## bare monoclinic WO3(001), ordered monolayer of the thiol C6HF5S (R-SH → RS* + H*, R = pentafluorophenyl, H* on a surface anion), 3.69 molecules per nm², 2 per cell
rev-vdW-DF2 results
remark: this kind of calculation missed its lab check; such changes were mostly too negative; protons moved, so the layer isn't quite the equation's product
vacuum level shift ΔE_vac on coating, excluding band bending: -0.21 eV

## clean Au(111), ordered monolayer of the phosphonic acid C10H6F17O3P (R-PO(OH)2 → RPO3* + H2, R = 1H,1H,2H,2H-perfluorodecyl), grafting density 2.29 molecules/nm², 1 per simulation cell
optB88-vdW on rev-vdW-DF2 geometries results
remark: this kind of calculation missed its lab check; such changes were mostly too negative; noisy by about 0.05 eV; without the herringbone reconstruction
ΔΦ: 1.67 eV

## bare Cu(110), ordered monolayer of the thiol C8H18S (R-SH → RS* + ½ H2, R = octyl), 4.46 molecules per nm², 2 per cell
r2SCAN+rVV10 on rev-vdW-DF2 geometries results
remark: this kind of calculation missed its lab check; without the metal adatoms that real thiolates bind; such changes were mostly too negative; a thicker slab binds a little more weakly
ΔΦ: -0.60 eV

## clean Ru(0001), ordered monolayer of the alkyne C12H5F17 (R-C≡CH → RCC* + ½ H2, R = 1H,1H,2H,2H-perfluorodecyl), grafting density 2.27 molecules/nm², 1 per simulation cell
rev-vdW-DF2 results
remark: this kind of calculation missed its lab check; such changes were mostly too negative
ΔΦ: 0.22 eV